compound & space group & functional & mass density [g/cm^3] & E_compound − E_competing phases [meV/atom] & cohesive energy (E_coh) [eV per atom] \\
\hline
Mg4BAsSe4 & Cmc2_1, no. 36 & r2SCAN+rVV10 & 4.35 & 70 & 3.88 \\